compound & case & functional & remark & result \\
\hline
amorphous indium gallium zinc oxide with an atomic ratio of In:Ga:Zn = 1:1:2 & O atom (of those within 4 Å) whose 1s level changes most at an O vacancy (charge 0) & r2SCAN with a full core hole & such values missed their lab check; a learned potential made the glass; some sites may ionize in a larger cell; some sites aren't minima in HSE06; some sites include a lasting rearrangement of the glass & arithmetic mean of the oxygen K-edge onsets of 32 sites (defined at 0.25 Mb, 1 eV spectral broadening, energy axis calibrated with the measured ZnO peak) 531.91 eV; min E_onset of the O K edge (32 sites, σ_abs = 0.25 Mb, broadening 1 eV, aligned to exp. ZnO peak) 530.80 eV; onset energy E_onset of the O K absorption edge at 0.25 Mb (largest of 32 site values, 1 eV broadening, calibrated against the measured ZnO peak) 532.70 eV; SD (1σ) of the O K-edge XANES onset energy over 32 sites 0.43 eV; mean O K-edge onset energy of the 4 sites coordinated by 2 Ga and 1 Zn (at a cross section of 0.25 Mb, 1 eV broadening, aligned to the experimental ZnO peak) 532.27 eV; mean O K-edge onset energy of the 3 sites coordinated by 1 Ga and 3 Zn (at a cross section of 0.25 Mb, 1 eV broadening, aligned to the experimental ZnO peak) 532.39 eV \\
amorphous In-Ga-Zn oxide (In:Ga:Zn = 1:3:6) & O atom (of a hydroxyl; neighbours Zn at 2.01 Å (which has 4 O), Zn at 2.01 Å (4 O), Ga at 2.03 Å (5 O); H at 0.997 Å; 1.0 Å from the defect) at interstitial H (charge +1; as a hydroxyl; nearest metals Zn at 2.3 Å, Zn at 2.4 Å, Ga at 2.5 Å, Zn at 2.6 Å and Ga at 2.7 Å), 1 eV broadening, energy scale calibrated to ZnO's measured peak & r2SCAN with a full core hole & such values missed their lab check; a learned potential made the glass & O K-edge onset energy (σ = 0.25 Mb) 533.90 eV; normalized first moment of the O K-edge XAS spectrum over 528–548 eV 539.87 eV; oxygen K-edge absorption peak energy (1st of 2 peaks) 536.9 eV; hν at the 2nd of 2 O K-edge absorption maxima 539.4 eV \\
amorphous indium gallium zinc oxide with an atomic ratio of In:Ga:Zn = 1:3:2 & O atom (of a hydroxyl; neighbours Ga at 1.88 Å (which has 5 O), Zn at 1.96 Å (4 O); H at 1.002 Å; 1.0 Å from the defect) at interstitial H (charge +1; as a hydroxyl; nearest metals Zn at 2.3 Å, Ga at 2.3 Å, Zn at 2.8 Å, Ga at 2.9 Å and Ga at 3.0 Å), 1 eV broadening, energy scale calibrated to ZnO's measured peak & LAK with a full core hole on r2SCAN geometries & such values missed their lab check; a learned potential made the glass; includes a lasting rearrangement of the glass & O K-edge onset energy (σ = 0.25 Mb) 534.07 eV; normalized first moment of the O K-edge XAS spectrum over 528–548 eV 539.36 eV; O K-edge NEXAFS peak energy (sole peak) 538.9 eV \\
amorphous oxide of In and Ga in the atomic ratio 1:2 & O atom (neighbours Ga at 1.86 Å (which has 4 O), Ga at 1.96 Å (5 O), Ga at 2.17 Å (5 O), In at 2.28 Å (7 O)), defect-free, quenched sample 1, 1 eV broadening, energy scale calibrated to ZnO's measured peak & r2SCAN with a full core hole & such values missed their lab check; a learned potential made the glass & O K-edge onset energy (σ = 0.25 Mb) 532.75 eV; normalized first moment of the O K-edge XAS spectrum over 528–548 eV 538.84 eV; oxygen K-edge absorption peak energy (1st of 4 peaks) 534.3 eV; hν at the 2nd of 4 O K-edge absorption maxima 536.3 eV; energy of the 3rd of 4 absorption maxima at the oxygen K edge 538.5 eV; E_peak (O K-edge XAS, peak 4 of 4) 543.5 eV \\
amorphous oxide of Ga and Zn in the atomic ratio 1:5 & O atom (neighbours Ga at 1.81 Å (which has 4 O), Zn at 1.90 Å (4 O), Zn at 1.92 Å (4 O)), defect-free, quenched sample 6, 1 eV broadening, energy scale calibrated to ZnO's measured peak & r2SCAN with a full core hole & such values missed their lab check; a learned potential made the glass & O K-edge onset energy (σ = 0.25 Mb) 532.50 eV; normalized first moment of the O K-edge XAS spectrum over 528–548 eV 538.77 eV; oxygen K-edge absorption peak energy (1st of 3 peaks) 535.9 eV; hν at the 2nd of 3 O K-edge absorption maxima 537.5 eV; energy of the 3rd of 3 absorption maxima at the oxygen K edge 545.3 eV \\
amorphous oxide of Ga and Zn in the atomic ratio 5:1 & O atom (neighbours Ga at 1.85 Å (which has 4 O), Ga at 1.87 Å (4 O), Ga at 1.91 Å (4 O)), defect-free, quenched sample 4, 1 eV broadening, energy scale calibrated to ZnO's measured peak & r2SCAN with half a core hole & such values missed their lab check; a learned potential made the glass & O K-edge onset energy (σ = 0.25 Mb) 533.31 eV; normalized first moment of the O K-edge XAS spectrum over 528–548 eV 539.47 eV; oxygen K-edge absorption peak energy (1st of 4 peaks) 536.1 eV; hν at the 2nd of 4 O K-edge absorption maxima 538.3 eV; energy of the 3rd of 4 absorption maxima at the oxygen K edge 539.9 eV; E_peak (O K-edge XAS, peak 4 of 4) 547.1 eV \\
amorphous oxide of Ga and Zn in the atomic ratio 2:1 & O atom (neighbours Ga at 1.83 Å (which has 5 O), Ga at 1.85 Å (4 O), Zn at 1.99 Å (4 O)), defect-free, quenched sample 4, 1 eV broadening, energy scale calibrated to ZnO's measured peak & r2SCAN with half a core hole & such values missed their lab check; a learned potential made the glass & O K-edge onset energy (σ = 0.25 Mb) 532.34 eV; normalized first moment of the O K-edge XAS spectrum over 528–548 eV 539.55 eV; oxygen K-edge absorption peak energy (1st of 3 peaks) 534.3 eV; hν at the 2nd of 3 O K-edge absorption maxima 539.3 eV; energy of the 3rd of 3 absorption maxima at the oxygen K edge 545.0 eV \\
amorphous oxide of In and Ga in the atomic ratio 2:1 & O atom (neighbours Ga at 1.94 Å (which has 5 O), In at 2.13 Å (6 O), In at 2.23 Å (6 O), In at 2.27 Å (6 O)), defect-free, quenched sample 3, 1 eV broadening, energy scale calibrated to ZnO's measured peak & r2SCAN with a full core hole & such values missed their lab check; a learned potential made the glass & O K-edge onset energy (σ = 0.25 Mb) 532.07 eV; normalized first moment of the O K-edge XAS spectrum over 528–548 eV 538.40 eV; oxygen K-edge absorption peak energy (1st of 2 peaks) 534.0 eV; hν at the 2nd of 2 O K-edge absorption maxima 539.8 eV \\
amorphous indium gallium zinc oxide with an atomic ratio of In:Ga:Zn = 1:2:1 & hydroxyl's O at interstitial H (charge +1) & r2SCAN with half a core hole & such values missed their lab check; a learned potential made the glass; some sites include a lasting rearrangement of the glass & arithmetic mean of the oxygen K-edge onsets of 32 sites (defined at 0.25 Mb, 1 eV spectral broadening, energy axis calibrated with the measured ZnO peak) 534.03 eV; min E_onset of the O K edge (32 sites, σ_abs = 0.25 Mb, broadening 1 eV, aligned to exp. ZnO peak) 533.11 eV; onset energy E_onset of the O K absorption edge at 0.25 Mb (largest of 32 site values, 1 eV broadening, calibrated against the measured ZnO peak) 534.84 eV; SD (1σ) of the O K-edge XANES onset energy over 32 sites 0.53 eV; photon energy at which the O K-edge absorption cross-section rises to 0.25 Mb (mean of the 8 sites where the absorber is bonded to 2 Ga, 1 eV broadening, calibrated on the experimental ZnO peak) 534.53 eV; mean O K-edge onset energy of the 5 sites coordinated by 1 Ga and 1 Zn (at a cross section of 0.25 Mb, 1 eV broadening, aligned to the experimental ZnO peak) 534.22 eV \\
amorphous oxide of Ga and Zn in the atomic ratio 1:1 & O atom (neighbours Ga at 1.83 Å (which has 4 O), Ga at 1.87 Å (4 O), Ga at 2.18 Å (6 O); 2.01 Å from the defect) at an O vacancy (charge +2; the missing O was bonded to 2 Ga and 1 Zn; nearest metals Zn at 1.6 Å, Ga at 2.2 Å, Ga at 2.6 Å, Zn at 3.2 Å and Ga at 3.3 Å), 1 eV broadening, energy scale calibrated to ZnO's measured peak & r2SCAN with half a core hole & such values missed their lab check; a learned potential made the glass; includes a lasting rearrangement of the glass & O K-edge onset energy (σ = 0.25 Mb) 532.27 eV; normalized first moment of the O K-edge XAS spectrum over 528–548 eV 538.89 eV; oxygen K-edge absorption peak energy (1st of 2 peaks) 535.8 eV; hν at the 2nd of 2 O K-edge absorption maxima 538.9 eV \\
amorphous oxide of In and Zn in the atomic ratio 1:2 & O atom (neighbours Zn at 1.99 Å (which has 4 O), Zn at 2.07 Å (4 O), In at 2.10 Å (5 O), In at 2.11 Å (5 O)), defect-free, quenched sample 6, 1 eV broadening, energy scale calibrated to ZnO's measured peak & r2SCAN with half a core hole & such values missed their lab check; a learned potential made the glass & O K-edge onset energy (σ = 0.25 Mb) 531.72 eV; normalized first moment of the O K-edge XAS spectrum over 528–548 eV 538.69 eV; oxygen K-edge absorption peak energy (1st of 3 peaks) 533.5 eV; hν at the 2nd of 3 O K-edge absorption maxima 535.1 eV; energy of the 3rd of 3 absorption maxima at the oxygen K edge 538.1 eV \\
amorphous indium gallium zinc oxide with an atomic ratio of In:Ga:Zn = 3:2:1 & O atom (neighbours In at 2.01 Å (which has 5 O), In at 2.11 Å (5 O), In at 2.19 Å (5 O); 2.63 Å from the defect) at an O vacancy (charge +2; the missing O was bonded to 3 In and 1 Ga; nearest metals In at 2.3 Å, In at 2.4 Å, Ga at 2.4 Å, In at 2.5 Å and Ga at 3.7 Å), 1 eV broadening, energy scale calibrated to ZnO's measured peak & LAK with a full core hole on r2SCAN geometries & such values missed their lab check; a learned potential made the glass & O K-edge onset energy (σ = 0.25 Mb) 530.28 eV; normalized first moment of the O K-edge XAS spectrum over 528–548 eV 538.28 eV; oxygen K-edge absorption peak energy (1st of 4 peaks) 530.6 eV; hν at the 2nd of 4 O K-edge absorption maxima 532.7 eV; energy of the 3rd of 4 absorption maxima at the oxygen K edge 539.9 eV; E_peak (O K-edge XAS, peak 4 of 4) 544.9 eV \\
amorphous oxide of In and Zn in the atomic ratio 1:5 & O atom (neighbours Zn at 1.89 Å (which has 3 O), Zn at 1.94 Å (3 O), Zn at 1.99 Å (4 O), In at 2.23 Å (6 O); 3.45 Å from the defect) at an O vacancy (charge +2; the missing O was bonded to 4 Zn; nearest metals Zn at 2.1 Å, Zn at 2.5 Å, Zn at 2.6 Å, Zn at 2.7 Å and Zn at 3.7 Å), 1 eV broadening, energy scale calibrated to ZnO's measured peak & r2SCAN with a full core hole & such values missed their lab check; a learned potential made the glass; includes a lasting rearrangement of the glass & O K-edge onset energy (σ = 0.25 Mb) 532.01 eV; normalized first moment of the O K-edge XAS spectrum over 528–548 eV 538.70 eV; oxygen K-edge absorption peak energy (1st of 3 peaks) 534.7 eV; hν at the 2nd of 3 O K-edge absorption maxima 537.0 eV; energy of the 3rd of 3 absorption maxima at the oxygen K edge 540.4 eV \\
amorphous indium gallium zinc oxide with an atomic ratio of In:Ga:Zn = 2:1:3 & O atom (neighbours Ga at 1.86 Å (which has 4 O), Zn at 1.89 Å (4 O), In at 2.15 Å (6 O)), defect-free, quenched sample 6, 1 eV broadening, energy scale calibrated to ZnO's measured peak & LAK with a full core hole on r2SCAN geometries & such values missed their lab check; a learned potential made the glass & O K-edge onset energy (σ = 0.25 Mb) 532.32 eV; normalized first moment of the O K-edge XAS spectrum over 528–548 eV 538.10 eV; O K-edge NEXAFS peak energy (sole peak) 534.7 eV \\
amorphous In-Zn oxide (In:Zn = 1:1) & O atom (neighbours Zn at 1.89 Å (which has 4 O), Zn at 1.96 Å (5 O), In at 2.06 Å (5 O)), defect-free, quenched sample 5, 1 eV broadening, energy scale calibrated to ZnO's measured peak & LAK with a full core hole on r2SCAN geometries & such values missed their lab check; a learned potential made the glass & O K-edge onset energy (σ = 0.25 Mb) 531.21 eV; normalized first moment of the O K-edge XAS spectrum over 528–548 eV 538.55 eV; oxygen K-edge absorption peak energy (1st of 4 peaks) 533.7 eV; hν at the 2nd of 4 O K-edge absorption maxima 536.4 eV; energy of the 3rd of 4 absorption maxima at the oxygen K edge 542.6 eV; E_peak (O K-edge XAS, peak 4 of 4) 546.9 eV \\
amorphous oxide of Ga and Zn in the atomic ratio 1:2 & O atom (neighbours Zn at 1.91 Å (which has 4 O), Zn at 1.96 Å (5 O), Zn at 1.99 Å (5 O), Zn at 2.00 Å (5 O)), defect-free, quenched sample 3, 1 eV broadening, energy scale calibrated to ZnO's measured peak & r2SCAN with half a core hole & such values missed their lab check; a learned potential made the glass & O K-edge onset energy (σ = 0.25 Mb) 532.22 eV; normalized first moment of the O K-edge XAS spectrum over 528–548 eV 539.26 eV; oxygen K-edge absorption peak energy (1st of 3 peaks) 535.4 eV; hν at the 2nd of 3 O K-edge absorption maxima 542.4 eV; energy of the 3rd of 3 absorption maxima at the oxygen K edge 544.0 eV \\